Sn2AuLi2 in I41/amd, No. 141 by DFT-r2SCAN => principal component of the electric field gradient at the lithium site -0.07 ×10²¹ V/m², asymmetry parameter η of the Li EFG tensor 0.96, magnitude of the Li quadrupole coupling constant 0.070 MHz, maximum lithium nuclear quadrupole resonance (NQR) frequency 0.040 MHz, principal component of the electric field gradient at the tin site 9.48 ×10²¹ V/m², asymmetry parameter η of the Sn EFG tensor 0.72
Rh2FeSc in Fm-3m, No. 225 by DFT-r2SCAN => σ_abs/V for a small spherical nanoparticle in water at λ = 400–700 nm 13 μm²/μm³, σ_abs/V for a small spherical nanoparticle in water at λ = 700–1350 nm 4.3 μm²/μm³
Pb2TiVO6 in I4mm by r2SCAN+U => average spin moment per V atom including induced moments 1 μB
Ni2GdAs2 in I4/mmm, No. 139 by DFT-r2SCAN => σ_abs/V for a small spherical nanoparticle in water at λ = 400–700 nm 19 μm²/μm³, σ_abs/V for a small spherical nanoparticle in water at λ = 700–1350 nm 5.5 μm²/μm³